Li₆UO₆ (space group R-3m), +1% uniaxial deformation along [1-100] by r2SCAN meta-GGA => low-frequency dielectric constant 6.7
PdCo₂PtGe₂ (space group Amm2), under 4.5 GPa pressure by HSE06 hybrid DFT => theoretical E_g 0.00 eV